formula & system & theory & remark & out-of-plane polarization in the film's middle as a share of the bulk's [%] \\
\hline
parallel-plate capacitor of wurtzite-type Al$_{0.67}$Sc$_{0.33}$N(0001) with both W(110) plates grounded & 8 cation planes thick, ordered alloy with zigzag chains of the rarer cation, bcc W strained to fit the film, abrupt single-domain model, with 1/3 N added for each outermost cation at its top interface, polarized away from the top interface & r²SCAN+rVV10 & not checked against measurements & 101 \\
short-circuited Cr(110)/ZrO$_{2}$(001)/Cr(110) capacitor with a polar Pca2_1 film & single-domain ferroelectric 8 cation planes thick, misfit taken up by straining bcc Cr, abrupt interfaces, taking P = 0 for cubic fluorite & r²SCAN+rVV10 & not checked against measurements & 95 \\
parallel-plate capacitor of wurtzite-type Al$_{0.67}$Sc$_{0.33}$N(0001) with both Mo(110) plates grounded & 8 cation planes thick, ordered alloy with zigzag chains of the rarer cation, bcc Mo strained to fit the film, abrupt single-domain model, with Al in place of all the outermost cations at its top interface, polarized away from the top interface & r²SCAN+rVV10 & not checked against measurements & 103 \\
short-circuited Ru(0001)/Hf$_{0.5}$Zr$_{0.5}$O$_{2}$(111)/Ru(0001) capacitor with a polar Pca2_1 film & 6 cation planes, ordered alloy, hcp Ru strained to fit the film, single-domain abrupt model, P vs cubic fluorite, top-interface electrode layer of Al instead of Ru, P↑ toward the top & r²SCAN+rVV10 & not checked against measurements & 90 \\
a shorted capacitor of tetragonal (P4mm) KNbO3 (001) between Fe(001) electrodes & 17 cation planes thick, ending in NbO2, bcc Fe strained to fit the film, abrupt single-domain model & r²SCAN+rVV10 & not checked against measurements; carriers spilled into the film in r2SCAN+rVV10, so barriers and fields reflect a pinned band edge, not the interface & 61 \\
a shorted capacitor of wurtzite Al0.67Sc0.33N (0001) between Ti-ended TiN(111) electrodes & 8 cation planes thick, ordered alloy with zigzag chains of the rarer cation, rock-salt TiN strained to fit the film, single domain, with 1/3 O added for each outermost cation at its top interface, polarized toward the top interface & r²SCAN+rVV10 & not checked against measurements; the electrode is strained by up to 5.6% & 104 \\